DFT results

At the optB88-vdW//rev-vdW-DF2 level, PF3 adsorbed on Al/Rh-terminated RhAl(110) (remark: the same calculation in rev-vdW-DF2 missed its lab check on binding energies) shows a harmonic ΔG_ads at 200 °C, 10 Pa of -0.43 eV, a harmonic ΔG_ads at 300 °C, 10 Pa of -0.18 eV and a harmonic ΔG_ads at 400 °C, 10 Pa of 0.07 eV.

At the transition-state theory on optB88-vdW//r²SCAN+rVV10 level, the reaction O-H* + Ru(EtCp)2 → O-Ru(EtCp)* + EtCpH (Ru(EtCp)2 = bis(ethylcyclopentadienyl)ruthenium) at a full inhibitor layer of octylphosphonic acid (bound by OctPO3H2 + OH* → PC8H18O3* + H2O; 0.7 per nm²) on methylated amorphous SiO2 as a model for SiOCH, with 2.8 Si–CH3 nm⁻² and 1.4 OH nm⁻² (supercell area 1.45 nm², p_gas = 10 Pa) (remark: not checked against measurements; one patch of a glass that a learned potential made; the slab may have a lower form; with estimated vibrations) shows a log10(net TOF / s⁻¹) at 150 °C, without competing reactions of -18.6, a log10(net TOF / s⁻¹) at 250 °C, without competing reactions of -14.2 and a log10(net TOF / s⁻¹) at 350 °C, without competing reactions of -11.2.

At the LAK on r²SCAN geometries level, an O atom (bonded to 1 In and 3 Zn; 2.77 Å from the defect) at an O vacancy (charge 0; the missing O was bonded to 2 Ga and 3 Zn; nearest metals Zn at 1.7 Å, Ga at 1.7 Å, Ga at 2.3 Å, Zn at 2.4 Å and Zn at 2.5 Å) in underdense amorphous InGaZnO4 of density 5.53 g/cm³ (remark: such values missed their lab check; a learned potential made the glass) shows a C_Q(¹⁷O) of 1.75 MHz.

At the harmonic transition-state theory on RPBE//rev-vdW-DF2 level, the surface step NbCl5* + H* ⟶ NbCl4* + HCl* on NbSi2(10-12) terminated by Si (remark: a lower path, on which other bonds change too, may exist) shows a base-10 logarithm of the per-site forward rate constant in s⁻¹ at 200 °C and unit coverages of -9.7, a base-10 logarithm of the per-site forward rate constant in s⁻¹ at 300 °C and unit coverages of -5.6, a base-10 logarithm of the per-site forward rate constant in s⁻¹ at 400 °C and unit coverages of -2.7 and a log10 of the backward rate constant in site⁻¹ s⁻¹ at 300 °C and unit coverages of -1.9.

According to HSE06, interstitial H next to interstitial H in beta-Si3N4 (space group P63/m) (charge -1, spin 1/2, about Cs symmetry, nucleus: Si with 4 N at 1.71 to 1.74 Å, 5.58 Å from the atom with the most spin) (remark: this charge is never the stable one) has a site spin magnetisation (Voronoi-cell integration) of 0.003 electrons, a PAW-sphere s spin population of the atom of 0.001 electrons and a p-orbital spin population in the atom's PAW sphere of 0.001 electrons.

At the optB88-vdW//rev-vdW-DF2 level, the surface reaction cyclo[CH(SiI3)CHCHCHCH]* → (C5H5)* + SiI3* over the Si-terminated (110) plane of Mo3Si (remark: the same calculation in rev-vdW-DF2 missed its lab check) shows an activation energy (E_a) relative to the adsorbed reactant state of 0.43 eV and an E_a,app (from the gas-phase reactant) of -1.94 eV.

According to PBE0-D3(BJ)//ωB97X-D3(BJ), gaseous Mo(CO)2 (name: dicarbonylmolybdenum) (remark: not checked against measurements; a ground state's spin is unsure) has a vertical electron affinity (VEA) of 1.11 eV and an EA_ad of 1.27 eV.

At the r²SCAN+rVV10//rev-vdW-DF2 level, an adlayer of atomic Br on Al/Sc-terminated Al3Sc(111) (1.16 nm² cell) (remark: not checked against measurements) shows an integral formation energy per adsorbate at 6.9 nm⁻², referred to gaseous Br2 of -2.30 eV, an integral formation energy per adsorbate at 7.7 nm⁻², referred to gaseous Br2 of -2.24 eV and an integral formation energy per adsorbate at 10.3 nm⁻², referred to gaseous Br2 of -1.98 eV.

According to one-shot HSE06 on r²SCAN+rVV10 orbitals and geometries, an unsupported (101) nanosheet comprising 8 cationic layers of orthorhombic Pca21-Hf0.5Zr0.5O2 (polar axis c, Hf and Zr in alternate planes, with 1 × (O replaced by N on the positive face and O replaced by F on the negative face) per 37 Å² cell) (remark: this method missed its lab check; the k-mesh can miss a band edge) has a bulk-based ionization potential (IP) of the positive polar face of 7.56 eV and an ionization energy from the bulk VBM at the negative polar surface of 8.18 eV.

According to LDA, Pca2₁ ZrO2 with 3.12% Be on cation sites, compensated by vacancies on 1.56% of O sites (0 GPa, Zr31BeO63 quasirandom supercell, single configuration) (remark: not checked against measurements) has a calculated bandgap energy (counting any defect levels) of 3.61 eV.

According to r²SCAN+rVV10 on rev-vdW-DF2 geometries, an ordered monolayer of the thiol C6H6S (R-SH → RS* + ½ H2, R = phenyl) on pristine (100) facet of Cu (grafting density 3.94 molecules/nm², 2 per simulation cell) (remark: this kind of calculation missed its lab check; without the metal adatoms that real thiolates bind; such changes were mostly too negative) has a coating-induced work function change of -1.50 eV.

According to RPBE, an ordered substitutional alloy with Si occupying 1/8 of the N sites in AlN (space group No. 186) (wurtzite, charge-neutral Al8N7Si supercell, space group P3m1, (10-10)[-12-10] shear, other stress components relaxed) has a true shear stress at a shear strain of 21% of 10.4 GPa, a true shear stress at a shear strain of 24.5% of 11.2 GPa, a true shear stress at a shear strain of 26.6% of 11.4 GPa, a true shear stress at a shear strain of 28% of 11.3 GPa and a true shear stress at a shear strain of 28.4% of 11.2 GPa.

At the PBEsol on r²SCAN geometries level, Mn_i migration in TiN (space group No. 225) (remark: not checked against measurements) shows an E_m (3D) of 0.72 eV and a solution energy at the highest saddle point, relative to bulk Mn of 7.41 eV.

According to optB88-vdW on rev-vdW-DF2 geometries, an ordered monolayer of the sulfonic acid C4H10O3S (R-SO3H → RSO3* + H*, R = butyl, H* on a surface anion) on unfunctionalized Cu2O(111) (grafting density 4.84 molecules/nm², 3 per simulation cell) (remark: this kind of calculation missed its lab check; such changes were mostly too negative; a non-stoichiometric surface may be more stable; not every molecule is bonded to the surface; protons moved, so the layer isn't quite the equation's product; includes a rearrangement of the surface) has a vacuum level shift ΔE_vac on coating, excluding band bending of -1.44 eV.

According to r²SCAN+rVV10, Hf0.5Zr0.5O2 with the monoclinic P21/c structure, La acceptors on 12.5% of the cation sublattice, O-site vacancies (3.12%) providing charge compensation (ε_xx = ε_yy = +2% referred to the polar phase's (111) plane, this phase's own lowest-energy orientation, one SQS realization, Hf14Zr14La4O62) (remark: not checked against measurements) has a calculated bandgap energy (counting any defect levels) of 4.09 eV.

According to r²SCAN on rescaled PBEsol geometries, a suspended (0001)-oriented film, 0.99 nm in thickness, of Co (space group No. 194) (5 atomic layers thick, [1-100] transport direction, T = 300 K) (remark: not checked against measurements; a lower magnetic state may have been missed) has a ballistic conductance per unit width of 14.8 G₀/nm, a ballistic conductance normalised to cross-sectional area of 1.15 ×10¹⁵ S/m², a ratio of ballistic conductance per cross-sectional area to that of the bulk of 1.12, a ratio of electrical conductivity to that of the bulk for a common constant relaxation time of 1.16 and a percentage of ballistic conductance carried by majority-spin electrons of 46 %.

At the rev-vdW-DF2 level, Co(iPr-amd)2 adsorbed on Si-terminated CoSi2(111) precovered with 16.1 Si per nm² (1.49 nm² cell, iPr-amd: N,N'-diisopropylacetamidinate) (remark: this method missed its lab check on clean surfaces) shows an energy of adsorption (negative = exothermic) of -1.60 eV.

According to r2SCAN, a Ga atom (neighbours O at 1.82, 1.85 and 1.92 Å; H at 1.61 Å; nearest metal Zn at 2.79 Å; 1.61 Å from the defect) at an O vacancy holding one H (charge +1; as H on metal; the missing O was bonded to 1 Ga and 2 Zn; nearest metals Ga at 1.9 Å, Zn at 2.0 Å, Zn at 2.8 Å, Zn at 3.0 Å and Zn at 3.3 Å) in amorphous multicomponent oxide with In, Ga and Zn cations in a mole ratio of 2:1:1 (remark: not checked against measurements; a learned potential made the glass; without the cell's charged background, about 0.2 eV higher per unit of positive charge; with the core hole its sign may differ) has an initial-state Ga 1s core-level binding energy shift relative to the Ga average in the defect-free film of 0.74 eV and an initial-state chemical shift of the Ga 1s XPS binding energy from the same atom's defect-free value of 0.51 eV.

At the PBEsol level, antipolar orthorhombic (Pbca) ZrO2 with Mo on 6.25% of the cation sites and charge-compensating vacancies on 3.12% of the cation sites (0 GPa, Zr29Mo2O64 quasirandom supercell, single configuration) (remark: not checked against measurements) shows an energy relative to the polar orthorhombic Pca2_1 phase of -4.1 meV per formula unit.

According to LDA on r²SCAN+rVV10 geometries, Na-for-Ba substitution at the (100) 180° domain wall of tetragonal BaTiO3 (film lattice parameters a and b pinned to SrTiO3, defect charge -1, on site (0, 0, 0) of the non-polar prototype cell, one defect in every 65 Å² of wall plane, wall held planar throughout its motion) (remark: not checked against measurements; may not be converged with the cell's length) has an energy barrier for moving the defect-free domain wall over the same wall area of 0.350 eV.

According to PBEsol, the band of the Si-Si stretch of SiH2 bonded to Cl and Si (mixed with the motion of the slab's own bonds; one mode per cell) at the reacting site after the step SiH2Cl2(g) → SiH2Cl* + Cl* (at an adatom and the nearest rest atom (bare Si and bare Si)) on clean Si(111)-2×2 with adatoms (1.5 nm² cell) (remark: not checked against measurements; the product may have lower forms; rough, from few k-points) has an infrared intensity per cell, sum of the two in-plane polarizations of 8.7 km/mol.

According to HISS, fluorine substituting for oxygen in amorphous indium gallium zinc oxide (In:Ga:Zn = 1:1:2) (at an O site originally bonded to In at 2.04 Å, Zn at 2.07 Å, Zn at 2.10 Å, In at 2.17 Å, Fermi level at the conduction band minimum, against ½F2 and ½O2) (remark: a learned potential made the glass; not checked against measurements; one site in one model) has an E_f (q = +1) of -0.46 eV and an E_f (q = -1) of -0.78 eV.

According to transition-state theory on optB88-vdW//r²SCAN+rVV10, the reaction O-H* + MoO2Cl2 → O-MoO2Cl* + HCl at a full inhibitor layer of trimethoxy(propyl)silane (bound by Si(nPr)(OMe)3 + H* → SiC5H13O2* + CH4O; 2.0 per nm²) on amorphous TiO2 with 4.1 OH per nm² (1.46 nm² cell, gas at 10 Pa) (remark: not checked against measurements; from a constrained structure, not a true saddle; one patch of a glass that a learned potential made; the products lie above the transition state; with estimated vibrations) has a log10(net TOF / s⁻¹) at 250 °C, without competing reactions of 4.2, a log10(net TOF / s⁻¹) at 400 °C, without competing reactions of 4.1 and a log10(net TOF / s⁻¹) at 550 °C, without competing reactions of 3.8.

According to r2SCAN, the 21 O atoms (those within 4 Å of the defect) at an O vacancy holding one H (charge -1; as H on metal; the missing O was bonded to 1 In and 2 Ga; nearest metals Zn at 1.7 Å, In at 1.8 Å, In at 2.3 Å, In at 2.4 Å and Ga at 3.5 Å) in amorphous multicomponent oxide with In, Ga and Zn cations in a mole ratio of 4:1:1 (remark: not checked against measurements; a learned potential made the glass; metals trap two of the electrons, and in HSE06 such forms are almost never as stable as charge +1; without the cell's charged background, about 0.2 eV higher per unit of positive charge) has an average initial-state O 1s BE shift vs. the same atoms in the defect-free cell of -0.05 eV.